First-principles data

When tetragonal C2 N1 Nb1 Ti2 (No. 107) is calculated with PBEsol, the E_f is -1.16 eV per atom.
We ran PET-OMat-S (machine-learned potential) on tetragonal Hf2 N4 Ti1 V1 (No. 139) (remark: not the ground state) and found that its E_f is -1.58 eV per atom.
When Nb₂CSn MAX phase is calculated with PET-OMat-S (machine-learned potential), the E_f is -0.46 eV per atom.
We ran LDA on LiAlSi (F-43m) and found that its E_f is -0.25 eV per atom.
We ran MACE-MPA-0 (machine-learned potential) on cubic Ru1 Si1 V1 (No. 216) and found that its E_f is -0.36 eV per atom.
When tetragonal Al1 Cu1 Ir2 (No. 123) is calculated with LDA, the E_f is -0.38 eV per atom.
When RuCoSi2 (P4/mmm) is calculated with PBEsol, the E_f is -0.60 eV per atom.
When trigonal Ni1 Rh1 Ru2 (No. 156) is calculated with MACE-MPA-0 (machine-learned potential), the E_f is 0.06 eV per atom.